First-principles data

H solute atom at the [1-10]-axis Σ3 symmetric tilt CSL boundary on the (111) plane of bcc Ta (one segregated atom for every 0.76 nm² of boundary) was studied in RPBE (remark: the same calculation in r2SCAN missed its lab check), where its segregation energy at the most stable site, relative to an interstitial site in bulk Ta (negative = favorable segregation) equals -0.06 eV.